Computed values

formula & symmetry & case & theory & remark & result \\
\hline
Ge5 S1 Se3 Te1 & R3m & -1% biaxial strain in the (0001) plane & HSEsol & - & mean atomic volume 22.3 Å³/atom \\
Ca4 Se3 Sr2 Te3 & C2/m & - & MS0 & - & mean atomic volume 31.5 Å³/atom \\
Nb1 Pd2 V1 & P4/mmm & - & HSE06 & - & E_f -0.31 eV per atom \\
anti-ThCr2Si2-type Gd2BiO2 & - & - & SCAN+rVV10 & - & net spin moment 2.80 μB/atom \\
Cd1 Te3 Zn2 & Cc & +0.75% biaxial strain in the (001) plane & PBEsol & - & E(ε) − E(0) 0.960 meV atom⁻¹; average in-plane stress (tensile positive) 0.682 GPa \\
InAlB2P4 & Pmm2 & at 7.5 GPa & r²SCAN & without LO-TO splitting & highest Γ-point phonon frequency 695 cm⁻¹ \\
Hf1 In1 Mg2 Rh4 & P4/mmm & - & rVV10 & - & E_f -0.72 eV per atom \\
C2 Ge2 Mn3 Ta1 & P3m1 & - & AM05 & - & net spin moment 0.71 μB/atom \\
ordered AlP0.5Sb0.5 & R3m & - & r²SCAN & - & E_f -0.42 eV per atom \\
Al2 O1 Se3 Tl2 & P3m1 & - & r²SCAN & - & lowest zone-centre optic mode frequency (negative when imaginary) -168.6 cm⁻¹ \\
Au4 Bi1 Ge4 Sb3 & P3m1 & - & BEEF-vdW & - & E_f 0.11 eV per atom \\
ordered Zn0.5Hg0.5S & Pmn21 & -1.5% biaxial strain in the (001) plane & Stillinger-Weber (force field) & - & lowest zone-centre optic mode frequency (negative when imaginary) 23.43 cm⁻¹ \\
Cd2 Hg2 Te7 Zn3 & R3m & - & PET-OMat-S (machine-learned potential) & - & mean atomic volume 33.5 Å³/atom \\
In5P4Sb & R3m & - & PET-OMat-S (machine-learned potential) & - & mean atomic volume 28.3 Å³/atom \\
Nb1 S7 Se1 Sn3 & P3m1 & - & LDA & doubtful: it includes the strain energy of another functional's geometry & E_f -0.62 eV per atom \\
Al1 La1 Ni1 Zn1 & R3m & - & PBEsol+DMFT & - & maximum PM-phase persistent d-shell moment 0.057 μB; maximum short-time (τ = 0) d-shell moment 0.961 μB; quasiparticle mass enhancement 1.081 \\
Al2 Ga3 La1 & P-3m1 & - & MACE-MPA-0 (machine-learned potential) & - & Voigt–Reuss–Hill shear modulus 17.96 GPa; E_Hill 49.29 GPa; stiffness matrix element C11 105.7 GPa; stiffness matrix element C12 61.38 GPa; stiffness matrix element C13 37.69 GPa; stiffness matrix element C33 99.54 GPa \\
Al1 B2 Ga2 P5 & Cm & - & MACE-MPA-0 (machine-learned potential) & - & Debye temperature from elastic constants 476.3 K \\
Rh1 Ta5 & P4/mmm & - & PBEsol & - & bulk modulus B 225 GPa \\
B2 Ge1 O6 Pb1 & R-3 & - & MACE-MPA-0 (machine-learned potential) & - & Voigt–Reuss–Hill shear modulus 54.01 GPa; E_Hill 140.8 GPa; stiffness matrix element C11 263.6 GPa; stiffness matrix element C12 77.89 GPa; stiffness matrix element C13 83.31 GPa; stiffness matrix element C33 126.9 GPa \\
Hf1 Sc1 Sn1 & P4/nmm & - & r²SCAN+rVV10 & - & mean atomic volume 23.1 Å³/atom \\
Lu1 Pt1 & Cmcm & - & SevenNet-l3i5 (machine-learned potential) & without LO-TO splitting & highest Γ-point phonon frequency 123 cm⁻¹ \\
Co2 Pb1 Sn3 & Fmm2 & at 4 GPa & PET-OMat-S (machine-learned potential) & without LO-TO splitting & highest Γ-point phonon frequency 220 cm⁻¹ \\
O1 Sn2 V6 & P-3m1 & - & MACE-MPA-0 (machine-learned potential) & doubtful: it relaxed to a cell whose proportions differ from the given one's by over 8% & lowest zone-centre optic mode frequency (negative when imaginary) 74.87 cm⁻¹ \\